crystal, space group, method, result
CoPt2Ni3Si6, P4mm, LDA (VWN), mean density of states in a window of roughly ±0.4 eV centred on EF 0.287 states/eV per atom
Na7Ni5AgO10, Cm, PBE+U, E_form -1.24 eV/atom